Computed values

Q: What does optB86b-vdW give for PdNa₄Se₃ in Immm?
A: The heat of formation is -0.9 eV/atom.

Q: What does r2SCAN meta-GGA give for CdY₄Si₃O₁₃ in P6₃?
A: The heat of formation is -3.4 eV/atom.

Task: estimate the r2SCAN+U result for CoMoO₅P in Imma.
Answer: crystallographic density D_x 4.67 g/cm^3 and energy relative to competing phases 17 meV per atom

Q: What does r2SCAN+rVV10 give for TlRhSn2S6 in C2/m?
A: The −ΔE_rxn for O₂ uptake is 4.19 eV per molecule and the relative mass taken up as O₂ in the first step is 6.5 %.

Q: What does r2SCAN+rVV10 give for BaSF in Cmce?
A: The heat of formation is -3.0 eV/atom.

Q: What does r2SCAN meta-GGA give for TcRuBiO₆ in P3̄1c?
A: The site magnetic moment (max.) is 1.46 μB and the J_s is 0.00 T.

Q: What does DFT (PBE) give for NbRbN₂ in R3̄m?
A: The calculated lowest direct bandgap is 1.27 eV.

Q: What does r2SCAN meta-GGA give for In₅Ir₂ in I4/mmm?
A: The heat of formation is -0.2 eV/atom.